First-principles data

According to DD-r2SCANH, a bismuth-on-arsenic substitution in ZrBaAs2O8 (space group No. 147) (1-in-6 replacement) has a calculated energy gap between occupied and unoccupied states of 5.276 eV.
At the r2SCAN level, SnInMg2Sr (space group No. 107) shows a DOS within ~0.2 eV of EF of 0.233 states/eV per atom.
At the DD-r2SCANH level, thortveitite-type V2Cd2O7 shows a calculated energy band gap of 5.08 eV.
According to PBEsol+DMFT, Ni3Sb (space group Pm-3n) has a largest lasting magnetic moment of any d shell in the paramagnetic regime of 0.116 Bohr magnetons and a maximum equal-time d-shell moment of 0.973 Bohr magnetons.
At the r2SCAN level, a germanium-on-silicon substitution in Au2ScMgSi2 (space group No. 38) (1-in-8 replacement) shows a substitution energy of 0.09 eV.
According to HSE06, a (10-10)-oriented film of Al3IrNb2 (about 9 Å thick, orientation given in the ordered crystal's axes, with copper in place of the outermost aluminum) has an electron work function of 4.10 eV.
According to HSEsol, ordered Hg0.25Mg0.625Cd0.125Te (space group No. 6) (remark: doubtful: it includes the strain energy of another functional's geometry) has a HgCd3Te4–HgMg3Te4 mixing energy (R3m endmembers as reference) of 0.315 meV atom⁻¹.
According to PET-OMat-S (machine-learned potential), Al2S2Se (space group No. 109) has a volume per atom of 25.1 Å^3/atom.
According to HSE06, a rhenium-on-magnesium substitution in MgSiO3 ilmenite (1-in-14 replacement) (remark: doubtful: it includes the strain energy of another functional's geometry) has a substitution energy of 8.00 eV.
According to PBEsol, the neutral potassium vacancy (site 1 of 2) in cobalt yellow (CoK3N6O12) (44-atom supercell, elemental reference states) has a formation energy of 5.03 eV.
According to r2SCAN+rVV10, the (110) surface of Nb2Co2GaSb (space group I-42d) (6.1 Å film) has an electron work function of 4.25 eV.
At the r2SCAN level, InAl5P2As3Sb (space group No. 25) shows a harmonic average of the effective mass of holes over crystal directions of 0.311 m_e, a modulus of rigidity (Hill average) of 41.74 GPa, an E_VRH of 105.2 GPa, an In6P2As3Sb–Al6P2As3Sb mixing energy (Pmm2 endmembers as reference) of 10.61 meV atom⁻¹, an isotropic Poisson ratio (VRH) of 0.260 and a Vickers hardness predicted by an empirical model of 6.303 GPa.
At the PBEsol level, a β-Nb2C(10-10) slab (space group No. 162) (thickness t = 15.6 Å) shows an electron work function of 3.66 eV.
According to MACE-MPA-0 (machine-learned potential), a GaRuU(10-10) slab (space group No. 189) (thickness t = 11.6 Å) has a surface energy σ of 1.60 J m-2.
According to HSE06, the neutral oxygen vacancy (site 5 of 8) in ordered Mg0.375Cd0.25Zn0.375O (space group No. 6) (supercell of 32 atoms) has a calculated largest gap near EF of 2.616 eV and a calculated energy gap between occupied and unoccupied states of 2.616 eV.
At the MACE-MPA-0+D3(BJ) (machine-learned potential) level, the neutral selenium vacancy (site 1 of 7) in ordered W0.5Mo0.5S0.25Se1.75 (space group No. 156) (36-atom supercell, elemental reference states) shows a formation energy of 3.00 eV.